{"compound": "MoSCl", "space_group": "F-43m", "method": "r2SCAN", "mean atomic volume [A^3/atom]": 19.4}
{"compound": "C15b Ni5Zr", "method": "PBE", "net spin moment [Bohr magnetons per atom]": 0.10}
{"compound": "SrBeF4", "space_group": "I41/amd", "method": "r²SCAN0", "mean atomic volume [A^3/atom]": 13.6}
{"compound": "Pt2RuNi4Mn", "space_group": "I4/mmm", "method": "r2SCAN", "density ρ [g/cm^3]": 12.72, "E_hull (compound itself excluded from the hull) [meV/atom]": 61, "cohesive energy of the solid [eV/atom]": 5.11, "total density of states (TDOS) at E_F [per eV per atom]": 0.72}